{"formula": "CdHg4Te5", "sg": "Imm2", "case": "(100) surface, 4.6 Å film", "xc": "DFT (r2SCAN)", "average distance from each atom to its closest neighbor [Å]": 2.761, "distance between the top and bottom atomic planes of the slab [Å]": 2.837, "minimum atomic pair distance r_min [Å]": 2.760}
{"formula": "AuURbTe3(110) surface", "sg": "Cmcm, No. 63", "case": "4.2 Å thick film", "xc": "DFT (PBEsol)", "average distance from each atom to its closest neighbor [Å]": 2.815, "distance between the top and bottom atomic planes of the slab [Å]": 2.654, "minimum atomic pair distance r_min [Å]": 2.625}
{"formula": "Zn5S4Te", "sg": "I-4", "case": "(100) surface, 8.7 Å film", "xc": "hybrid DFT (HSE06)", "average distance from each atom to its closest neighbor [Å]": 2.252, "distance between the top and bottom atomic planes of the slab [Å]": 8.096, "minimum atomic pair distance r_min [Å]": 2.136}
{"formula": "NiNa2RbO2(100) surface", "sg": "I4/mmm, No. 139", "case": "9.3 Å thick film", "xc": "DFT (r2SCAN)", "average distance from each atom to its closest neighbor [Å]": 2.148, "distance between the top and bottom atomic planes of the slab [Å]": 7.556, "minimum atomic pair distance r_min [Å]": 1.760}
{"formula": "In3Rh2La3(10-10) surface", "sg": "P-62m, No. 189", "case": "19.8 Å thick film", "xc": "DFT (r2SCAN)", "average distance from each atom to its closest neighbor [Å]": 2.920, "distance between the top and bottom atomic planes of the slab [Å]": 18.99, "minimum atomic pair distance r_min [Å]": 2.710}
{"formula": "Zr2N2O", "sg": "C2/m", "case": "(010) surface, 8.5 Å film", "xc": "hybrid DFT (HSE06)", "average distance from each atom to its closest neighbor [Å]": 2.057, "distance between the top and bottom atomic planes of the slab [Å]": 6.776, "minimum atomic pair distance r_min [Å]": 2.009}
{"formula": "KNa2VO4", "sg": "I-42m", "case": "(100) surface, 11.5 Å film", "xc": "hybrid DFT (HSE06)", "average distance from each atom to its closest neighbor [Å]": 1.969, "distance between the top and bottom atomic planes of the slab [Å]": 10.27, "minimum atomic pair distance r_min [Å]": 1.675}
{"formula": "Al6CoRh2Ru3(001) surface", "sg": "Immm, No. 71", "case": "6.3 Å thick film", "xc": "DFT (r2SCAN)", "average distance from each atom to its closest neighbor [Å]": 2.513, "distance between the top and bottom atomic planes of the slab [Å]": 4.106, "minimum atomic pair distance r_min [Å]": 2.487}
{"formula": "Fe2CoNi4", "sg": "I4/mmm", "case": "(110) surface, 8.7 Å film", "xc": "DFT (r2SCAN)", "average distance from each atom to its closest neighbor [Å]": 2.432, "distance between the top and bottom atomic planes of the slab [Å]": 7.126, "minimum atomic pair distance r_min [Å]": 2.408}
{"formula": "Cu3O2F2(010) surface", "sg": "P21/c, No. 14", "case": "6.0 Å thick film", "xc": "hybrid DFT (HSE06)", "average distance from each atom to its closest neighbor [Å]": 1.877, "distance between the top and bottom atomic planes of the slab [Å]": 4.674, "minimum atomic pair distance r_min [Å]": 1.800}
{"formula": "FeRuZrSc(110) surface", "sg": "F-43m, No. 216", "case": "11.1 Å thick film", "xc": "DFT (PBEsol)", "average distance from each atom to its closest neighbor [Å]": 2.667, "distance between the top and bottom atomic planes of the slab [Å]": 9.107, "minimum atomic pair distance r_min [Å]": 2.622}
{"formula": "Sn6Au3Pd(11-20) surface", "sg": "P3m1, No. 156", "case": "9.0 Å thick film", "xc": "DFT (r2SCAN)", "average distance from each atom to its closest neighbor [Å]": 2.735, "distance between the top and bottom atomic planes of the slab [Å]": 7.208, "minimum atomic pair distance r_min [Å]": 2.606}
{"formula": "Al4PdIr2La(10-10) surface", "sg": "R-3m, No. 166", "case": "4.9 Å thick film", "xc": "DFT (r2SCAN)", "average distance from each atom to its closest neighbor [Å]": 2.508, "distance between the top and bottom atomic planes of the slab [Å]": 5.027, "minimum atomic pair distance r_min [Å]": 2.390}
{"formula": "TaLaN2O(110) surface", "sg": "Pmc21, No. 26", "case": "9.9 Å thick film", "xc": "hybrid DFT (HSE06)", "average distance from each atom to its closest neighbor [Å]": 2.006, "distance between the top and bottom atomic planes of the slab [Å]": 10.47, "minimum atomic pair distance r_min [Å]": 1.819}
{"formula": "ZrRb2Cl4Br2(010) surface", "sg": "C2/m, No. 12", "case": "3.6 Å thick film", "xc": "hybrid DFT (HSE06)", "average distance from each atom to its closest neighbor [Å]": 2.705, "distance between the top and bottom atomic planes of the slab [Å]": 3.433, "minimum atomic pair distance r_min [Å]": 2.472}
{"formula": "AgNiPt2(110) surface", "sg": "P4/mmm, No. 123", "case": "3.9 Å thick film", "xc": "DFT (PBEsol)", "average distance from each atom to its closest neighbor [Å]": 2.574, "distance between the top and bottom atomic planes of the slab [Å]": 2.056, "minimum atomic pair distance r_min [Å]": 2.491}
{"formula": "BaAu2SiSe4", "sg": "I222", "case": "(001) surface, 4.1 Å film", "xc": "hybrid DFT (HSE06)", "average distance from each atom to its closest neighbor [Å]": 2.515, "distance between the top and bottom atomic planes of the slab [Å]": 2.952, "minimum atomic pair distance r_min [Å]": 2.325}
{"formula": "InCu2IrSc4(11-20) surface", "sg": "R-3m, No. 166", "case": "7.0 Å thick film", "xc": "DFT (r2SCAN)", "average distance from each atom to its closest neighbor [Å]": 2.710, "distance between the top and bottom atomic planes of the slab [Å]": 5.279, "minimum atomic pair distance r_min [Å]": 2.603}
{"formula": "W4VSi3(101) surface", "sg": "I4/mcm, No. 140", "case": "8.6 Å thick film", "xc": "DFT (r2SCAN)", "average distance from each atom to its closest neighbor [Å]": 2.503, "distance between the top and bottom atomic planes of the slab [Å]": 7.260, "minimum atomic pair distance r_min [Å]": 2.420}
{"formula": "AuPd8Fe2(001) surface", "sg": "C2/m, No. 12", "case": "11.8 Å thick film", "xc": "DFT (r2SCAN)", "average distance from each atom to its closest neighbor [Å]": 2.607, "distance between the top and bottom atomic planes of the slab [Å]": 11.28, "minimum atomic pair distance r_min [Å]": 2.477}
{"formula": "Ca4AgCuN2", "sg": "Amm2", "case": "(010) surface, 3.5 Å film", "xc": "DFT (r2SCAN)", "average distance from each atom to its closest neighbor [Å]": 2.303, "distance between the top and bottom atomic planes of the slab [Å]": 6.300, "minimum atomic pair distance r_min [Å]": 2.126}
{"formula": "Zr5CN4", "sg": "Immm", "case": "(010) surface, 9.1 Å film", "xc": "DFT (r2SCAN)", "average distance from each atom to its closest neighbor [Å]": 2.200, "distance between the top and bottom atomic planes of the slab [Å]": 7.025, "minimum atomic pair distance r_min [Å]": 2.080}
{"formula": "Zn2Ba3P4(010) surface", "sg": "C2/m, No. 12", "case": "6.5 Å thick film", "xc": "DFT (r2SCAN)", "average distance from each atom to its closest neighbor [Å]": 2.568, "distance between the top and bottom atomic planes of the slab [Å]": 4.591, "minimum atomic pair distance r_min [Å]": 2.094}
{"formula": "Fe7Mn(010) surface", "sg": "Cmmm, No. 65", "case": "5.9 Å thick film", "xc": "DFT (PBEsol)", "remark": "doubtful", "average distance from each atom to its closest neighbor [Å]": 2.401, "distance between the top and bottom atomic planes of the slab [Å]": 3.989, "minimum atomic pair distance r_min [Å]": 2.336}
{"formula": "Mo6Ti(001) surface", "sg": "Fmmm, No. 69", "case": "15.4 Å thick film", "xc": "DFT (r2SCAN)", "average distance from each atom to its closest neighbor [Å]": 2.672, "distance between the top and bottom atomic planes of the slab [Å]": 13.12, "minimum atomic pair distance r_min [Å]": 2.635}
{"formula": "Sc2PTe2", "sg": "R-3m", "case": "sheet, 1 layer", "xc": "r²SCAN+D3(BJ)", "average distance from each atom to its closest neighbor [Å]": 2.756, "vertical height h between the lowest and highest atoms [Å]": 6.864, "a-axis length [Å]": 3.781}
{"formula": "Ba2As(100) surface", "sg": "I4/mmm, No. 139", "case": "4.9 Å thick film", "xc": "DFT (PBEsol)", "average distance from each atom to its closest neighbor [Å]": 3.242, "distance between the top and bottom atomic planes of the slab [Å]": 4.894, "minimum atomic pair distance r_min [Å]": 3.203}
{"formula": "PbSbO2I(100) surface", "sg": "Cmcm, No. 63", "case": "8.6 Å thick film", "xc": "hybrid DFT (HSE06)", "average distance from each atom to its closest neighbor [Å]": 2.381, "distance between the top and bottom atomic planes of the slab [Å]": 8.790, "minimum atomic pair distance r_min [Å]": 1.960}
{"formula": "ordered Sc0.4In0.2Al0.4N(010) surface", "sg": "Imm2, No. 44", "case": "6.6 Å thick film", "xc": "hybrid DFT (HSE06)", "average distance from each atom to its closest neighbor [Å]": 2.114, "distance between the top and bottom atomic planes of the slab [Å]": 4.551, "minimum atomic pair distance r_min [Å]": 1.994}
{"formula": "MgTe", "sg": "R-3m, No. 166", "case": "2D slab, 2 layers thick", "xc": "HSE06+D3", "average distance from each atom to its closest neighbor [Å]": 2.778, "vertical height h between the lowest and highest atoms [Å]": 10.84, "average spacing between adjacent layers [Å]": 7.170}
{"formula": "Hf4C3N", "case": "film, in (110) orientation,, slab thickness ca. 11 Å, Miller indices {100} in the underlying cubic lattice, O substitution at the outermost C positions", "xc": "DFT (PBEsol)", "average distance from each atom to its closest neighbor [Å]": 2.190, "vertical height h between the lowest and highest atoms [Å]": 9.283, "substituent–host nearest-neighbor distance in the film [Å]": 2.296}
{"formula": "Mg3SSe2(100) surface", "sg": "Immm, No. 71", "case": "7.6 Å thick film", "xc": "hybrid DFT (HSE06)", "average distance from each atom to its closest neighbor [Å]": 2.502, "distance between the top and bottom atomic planes of the slab [Å]": 6.052, "minimum atomic pair distance r_min [Å]": 2.419}